## La2Ni4ZnTl3 in P-4m2, #115
vdW-DF results
average DOS within approximately ±0.2 eV of the Fermi level: 0.878 states/eV per atom

## AsBi3Se2Te4 in Imm2, #44
HSE06 results
calculated bandgap: 0.00 eV

## fcc Ar in Fm-3m
r2SCAN+D3(BJ) results
mean atomic volume: 37.1 Å3/atom

## Ba2UAg2S5 in C2/m
HSE06 results
magnetic moment per atom: 0.20 Bohr magnetons per atom

## alpha-HgS, +4.5% shear strain between [1-100] and [11-20]
vdW-DF results
hole eff. mass (directional harmonic avg.): 0.975 m₀
elastic strain energy: 2.547 meV per atom
σ_shear: 0.762 GPa

## CoAuCu4 in Pmmm
PET-OMat-S (machine-learned potential) results
remark: without LO-TO splitting
ω_max(Γ): 241 1/cm

## HfMo2Si2C5 in P3m1, #156
r²SCAN results
calculated bandgap: 0.00 eV

## KAsSe3 in Immm, #71, on the lattice of KAsS3
PBEsol results
average DOS within approximately ±0.2 eV of the Fermi level: 0.209 states/eV per atom